We ran DFT-r2SCAN on an O atom (neighbours Ga at 1.83 Å (which has 3 O), Zn at 1.97 Å (4 O), Zn at 2.01 Å (4 O), Zn at 2.22 Å (4 O); 3.1 Å from the defect) at an O vacancy (charge +1; the missing O was bonded to 1 Ga and 3 Zn; nearest metals Zn at 1.8 Å, Ga at 1.8 Å, Zn at 2.4 Å, Zn at 2.7 Å and Zn at 3.3 Å) in a-In–Ga–Zn–O with cation ratio In:Ga:Zn = 1:3:6 (remark: a learned potential made the glass; this form is never the stable one in HSE06) and found that its s-channel spin population in the atom's projector augmented-wave sphere is 0.004 electrons and its l = 1 projected spin population in the atom's PAW augmentation sphere is 0.061 electrons.
We ran HSE06 ΔSCF on an O atom (bonded to 3 Zr at 2.09 to 2.20 Å; 3.2 Å from the defect's centre; 2.5 Å into the amorphous ZrO2 from the interface) at an O vacancy (charge +2; 0.3 Å into the amorphous Al2O3 from the interface) in a stack of amorphous ZrO₂ film on amorphous Al₂O₃ (remark: atoms' shifts narrowly missed their lab check; one small model of the interface; includes a wider rearrangement of the stack; atoms move off their sites; the defect has rebonded away from its first site; not converged with the cell's size) and found that its O 1s core-level shift with respect to the mean binding energy in the interior of a-ZrO₂ without the defect is 0.68 eV.
When an m-HfO₂ (1̄11) slab in vacuum (P21/c, 3 cation layers) (bare) is calculated with r2SCAN+rVV10 (remark: this method missed its lab check), the percentage change from bulk in the separation of cation layers 1 and 2 (labelled from the surface inwards, mean of upper and lower faces) is 0.6 %.
We ran DFT-PBEsol on a single Cu adatom on the W(110) surface whose outermost layer is one-quarter Ni (remark: the same calculation in r2SCAN+rVV10 missed its lab check on metal adatoms; the added element's arrangement is assumed) and found that its adatom adsorption energy, E_ads = E(slab+atom) − E(slab) − E(atom) is -4.052 eV.
We ran r2SCAN+rVV10 on Hf(MeCp)2Me(OMe) adsorbed on dried amorphous SiO2, with strained, exposed Si and 1.4 free OH per nm² (coverage 0.69 per nm², intact) (remark: one small patch, and a learned potential made the glass; the surface is metastable, as it has a lower form) and found that its deformation energy of the surface is 1.97 eV, its adsorbate deformation energy is 1.52 eV, its interaction energy of the deformed adsorbate and surface is -5.63 eV and its ΔEc,nl on adsorption (nonlocal dispersion term) is -0.90 eV.
We ran HSE06 on r2SCAN geometries on slip by 1/3[21̄1̄0] on the (0001) plane in Si (space group P6₃/mmc, no. 194) (in the shuffle set) (remark: not checked against measurements) and found that its γus (normal relaxation only) is 2113 mJ/m².
When an O atom (bonded to 3 In; to 4 In without the defect; 3.45 Å from the defect) at interstitial H (charge -1; as a hydroxyl; nearest metals Ga at 2.3 Å, Zn at 2.5 Å, Zn at 2.6 Å, In at 3.0 Å and Zn at 3.1 Å) in amorphous InGaZnO4 (cooled at 3 K/ps) is calculated with DFT-r2SCAN (remark: not checked against measurements; a learned potential made the glass; it may ionize in a larger cell; metals trap two of the electrons, and in HSE06 such forms are almost never as stable as charge +1; without the cell's charged background, about 0.2 eV higher per unit of positive charge; with the core hole its sign may differ), the initial-state contribution to the O 1s binding energy shift from the average over O atoms in the defect-free film is -0.09 eV and the initial-state chemical shift of the O 1s XPS binding energy from the same atom's defect-free value is -0.87 eV.
We ran LAK on r2SCAN geometries on an In atom (neighbours O at 2.08, 2.09, 2.14, 2.17, 2.21 and 2.34 Å; nearest metal Ga at 2.85 Å; 5.03 Å from the defect) at an O vacancy (charge +1; the missing O was bonded to 1 In and 3 Ga; nearest metals Ga at 1.8 Å, Ga at 1.8 Å, Ga at 2.3 Å, In at 2.8 Å and Ga at 3.1 Å) in amorphous indium gallium oxide with an atomic In:Ga ratio of 1:2 (remark: not checked against measurements; a learned potential made the glass; the isotropic part lacks core polarization; this form is never the stable one in HSE06) and found that its A_iso(¹¹⁵In) is 98.0 MHz, its smallest-magnitude eigenvalue of the In-115 hyperfine matrix is 96.0 MHz, its principal value of A(¹¹⁵In) with the second-largest magnitude is 96.0 MHz and its principal value of A(¹¹⁵In) with the largest magnitude is 102 MHz.
We ran r2SCAN-D4//ωB97X-D3(BJ) on the reaction ZrCl₂Br(g) → ZrClBr(g) + Cl(g) (remark: not checked against measurements) and found that its bond dissociation energy (BDE) at 0 K is 5.28 eV.
When a C atom (bonded to H, O and C, and to 2 Ru of the surface) of intact adsorbed butanal on bare Ru(0001) surface (coverage 0.99 per nm²) is calculated with RPBE ΔSCF on r2SCAN+rVV10 geometries (remark: its lab check passed, but had no case like this), the C 1s binding energy (referenced to the Fermi level, calibrated to one measured line) is 285.55 eV.
We ran r2SCAN+rVV10 on the band of the bend of OH bonded to two Zr (the highest in wavenumber of 4 such; one mode per cell) at the reacting site after the step O-H* + MoO2Cl2 → O-MoO2Cl* + HCl on hydroxylated m-ZrO₂(1̄11) with 4.5 bridging OH/nm² (1.3 nm² cell) (remark: such values missed their lab check in r2SCAN+rVV10; the product may have lower forms) and found that its ω_harm is 855 cm-1 and its vibrational wavenumber in the harmonic approximation with hydrogen exchanged for deuterium is 626 cm-1.
We ran r2SCAN+rVV10 on HfO₂ (polar orthorhombic, Pca2_1) co-doped with Al on 12.5% and Ce on 6.25% of cation sites, with charge-compensating vacancies on 3.12% of the O sublattice (stress-free, one quasi-random Hf26Al4Ce2O62 cell, single domain, axis 1 the long one and 3 along the polarization as counted from fluorite) and found that its clamped-ion piezoelectric constant e33 is 0.50 C m⁻², its ion-relaxation contribution to e33 is -2.91 C m⁻² and its C33 at fixed internal atomic coordinates is 436 GPa.
We ran r2SCAN-D4//ωB97X-D3(BJ) on the reaction RuHCl₃(g) + e⁻ → RuHCl₂⁻(g) + Cl(g) (remark: not checked against measurements; a ground state's spin is unsure) and found that its thermochemical threshold at 0 K is 0.32 eV.
When the elementary step AlCl₃* + ScI₃* → AlCl₃I* + ScI₂* on Al/Sc-terminated Al₃Sc(111) is calculated with RPBE//rev-vdW-DF2 (remark: only an estimate, as no saddle converged; further bonds break past the saddle), the ΔE‡ from the separately adsorbed reactants is 1.15 eV.
We ran transition-state theory on RPBE//r2SCAN+rVV10 on the reaction GeH3* → GeH2* + H* (decomposition of an adsorbed fragment; the group's H moves to a surface Si atom that is three or more bonds from its site, and its Ge atom bonds to a surface P atom that is two bonds from its site) at the two atoms of one dimer (Si-GeH3 and Si-H) on otherwise clean Si(001)-2×1 with one P atom substituted at the nearest equivalent top-layer site that is not bonded to the site (2.36 nm² cell) (remark: r2SCAN+rVV10 missed its lab check on barriers; a bare dimer is flat rather than buckled in some state; a spin crossing wasn't calculated; a structure isn't fully relaxed; its electronic state is in doubt) and found that its log₁₀ of the first-order rate constant for barrier crossing at 400 °C, in s⁻¹ is 6.8, its log₁₀ of the first-order rate constant for barrier crossing at 600 °C, in s⁻¹ is 8.1, its log₁₀ of the first-order rate constant for barrier crossing at 800 °C, in s⁻¹ is 9.0 and its log₁₀ of the first-order rate constant for barrier crossing at 1000 °C, in s⁻¹ is 9.6.
When a (102)-oriented surface of Ni₂Si (space group Pnma, no. 62) (outer planes as cut: Si/Ni/Ni/Ni2 at depths of 0.0/0.2/0.7/1.1 Å, axes: 5.0 × 3.7 × 7.0 Å) is calculated with rev-vdW-DF2 (remark: not checked against measurements), the E_vac − EF is 5.06 eV. As measured, Ni2Si (Pnma) has a work function of 4.94 eV.
When the reaction GaClBr(g) → GaBr(g) + Cl(g) is calculated with ωB97M-V//ωB97X-D3(BJ) (remark: not checked against measurements), the bond dissociation energy (BDE) at 0 K is 2.04 eV.
We ran r2SCAN+rVV10 on the reaction [C5H9O2]* + MoO2Cl2 → Cl* + [C5H9O2]MoO2Cl* at a full inhibitor layer of pivalic acid (bound by tBuCOOH → C5H9O2* + ½ H2; 3.9 per nm²) on bare TiN(100) surface (1.78 nm² cell) (remark: not checked against measurements; from a constrained structure, not a true saddle; its electronic state is in doubt; the reference layer relaxed to a lower form) and found that its transition-state energy referenced to the reactants at infinite separation is 2.45 eV.
When CHNH* → CH* + NH* on Mo(110) is calculated with optB88-vdW//rev-vdW-DF2 (remark: not checked against measurements), the energy of reaction with all species adsorbed separately is -1.14 eV.
When Mn at the Σ11 (113)[11̄0] symmetric tilt grain boundary in fcc Cu (substituting for Cu, 1.18 solute atoms per nm²) is calculated with LDA + Landauer transport (remark: the same calculation in r2SCAN missed its lab check on pure metals' clean boundaries; what a magnetic solute adds depends strongly on the functional; may not be converged), the specific resistance of the spin-up channel is 0.140 fΩ m² and the RA_↓ is 0.370 fΩ m².
When a Zn atom (bonded to 4 O; 2.70 Å from the defect) at interstitial H (charge -1; as H on metal; nearest metals Zn at 1.7 Å, Ga at 1.7 Å, Zn at 2.3 Å, Zn at 2.7 Å and Ga at 3.1 Å) in a-In–Ga–Zn–O with cation ratio In:Ga:Zn = 4:1:1 is calculated with DFT-r2SCAN (remark: such values missed their lab check; a learned potential made the glass; usually not the lowest form at this charge; the sign means little, as η is near 1), the ⁶⁷Zn quadrupole coupling C_Q (eQV_zz/h) is -15.7 MHz and the electric-field-gradient (EFG) asymmetry η is 0.96.
We ran HSE06 + Boltzmann transport with a constant mean free path on Hf5NiSb3 (space group P63/mcm) (r2SCAN structure) (remark: the same calculation in r2SCAN missed its lab check; the mean Hall coefficient's sign depends on the scattering that is assumed; so anisotropic that a polycrystal's value can lie far from the mean) and found that its ordinary Hall effect (OHE) coefficient in a weak a-axis magnetic field at 295 K (negative for electrons) is 3.69 ×10⁻¹⁰ m³/C, its 295 K low-field ordinary Hall coefficient (B along c, electrons negative, holes positive) is 3.59 ×10⁻¹⁰ m³/C and its ordinary RH at 295 K (low-field limit, directional average, negative if electron-like) is 3.65 ×10⁻¹⁰ m³/C.
We ran DFT-HSE06 on a C–vacancy defect pair (C_O–V_O) in α-Al₂O₃ (space group R3̄c, no. 167) (charge -1, spin 1/2, about C1 symmetry, nucleus: O with 4 Al at 1.86 to 1.97 Å, 1.86 Å from the atom with the most spin) and found that its ¹⁷O A_iso is -20.8 MHz, its anisotropic ¹⁷O hyperfine coupling constant b (A∥ = a + 2b) is -3.58 MHz, its nuclear quadrupole coupling constant of ¹⁷O is 2.31 MHz, its EFG asymmetry (Vxx − Vyy)/Vzz is 0.57, its atomic spin population (Voronoi partitioning) is 0.027 electrons and its net s-electron spin within the atom's projector augmented-wave sphere is 0.002 electrons.
We ran r2SCAN ΔSCF on an O atom (bonded to 3 Ta at 1.98 to 2.18 Å; 4.8 Å into the amorphous Ta2O5 from the electrode's outer plane) in a stack of amorphous Ta₂O₅ capacitor with TiN(001) electrodes and 5.2 excess O atoms per nm² (remark: atoms' shifts narrowly missed their lab check; one small model of the interface; the shift's zero is unsure by a few tenths of an eV) and found that its ΔEB(O 1s) relative to the a-Ta₂O₅ average taken 3–5.5 Å from the metal electrode is 0.17 eV.